Sc2GeO5 (C2/c) by r2SCAN, of the electrons alone, at long wavelengths => birefringence Δn 0.035, real part of the refractive index 1.943
cadmium zinc selenide (Cd<sub>2</sub>ZnSe<sub>3</sub>) (Cc) by HSE06 => cell volume per atom 27 Å³ per atom
PbCl2-type barium chlorobromide by a model fitted to full electron-phonon transport (PBEsol, on bands fitted to HSE06's, with spin-orbit coupling) => optimal orientation-averaged p-type S²σ from a model fitted to full e-ph matrix elements 1.4 μW/(cm K²)
Ba2FeReO6 (Fm-3m) by Meep, on r2SCAN => extinction ratio of the wire-grid polariser at a wavelength of 365 nm 5.4 dB, transmittance of the wire-grid polariser at a wavelength of 365 nm 86 %
ScRhGe (Pnma), (101) surface by r2SCAN => surface energy γ 1.5 J/m²
SrCaGe (Pnma) by HSE06 => p-type Fermi surface complexity factor calculated with the HSE06 hybrid functional 4.1, minimum effective mass of holes over all directions at the HSE06 level 0.25 mₑ, HSE06 hole effective mass along the heaviest direction 3.91 mₑ, smallest HSE06 direct gap between the top two valence bands near the band edge 0.08 eV, assured hole Fermi surface complexity factor (HSE06) 4.1, assured hole DOS mass m<sub>dh</sub> calculated with the HSE06 hybrid functional 1.27 mₑ
NiCoO3 (R-3) by r2SCAN => mass density 6.30 g/cm³, signed distance to the hull of all other phases (positive above) -2 meV atom⁻¹, crystal binding energy relative to isolated atoms 4.78 eV per atom, D(E<sub>F</sub>) 0.37 per eV per atom
Zn<sub>3</sub>Se<sub>2</sub>S (Cc) by r2SCAN => formation enthalpy -0.9 eV per atom